formula  space group  case  functional  remark  result
amorphous Si3N4 with surface densities of 4.3 NH2 and 4.3 NH per nm²  -  inhibitor layer of pinacolborane (bound by HBpin + H* → BC6H12O2* + H2), in-plane cell area 1.16 nm²  rev-vdW-DF2//r2SCAN+rVV10  r2SCAN+rVV10 missed its lab check on layers' densities and losses; one patch of a glass that a learned potential made; the slab has a lower form  reaction energy per added molecule (from 0 to 0.9 per nm²) -1.21 eV; reaction energy per added molecule (from 0.9 to 1.7 per nm²) -1.16 eV; reaction energy per added molecule (from 1.7 to 2.6 per nm²) -0.51 eV
wurtzite ZnO  P63mc  interstitial H, charge +1, no free-carrier scattering, 1e20 defects/cm³  HSE06 (partly with r2SCAN force constants) + T-matrix and Boltzmann transport  the same calculation in r2SCAN missed its lab check on dopants that give free carriers; the defect's scattering is probably a little low; rough, as an atom is too loosely held to be harmonic  lattice thermal conductivity at 300 K (perpendicular to c) 31.6 W/(m K); lattice thermal conductivity at 300 K (along c) 31.4 W/(m K)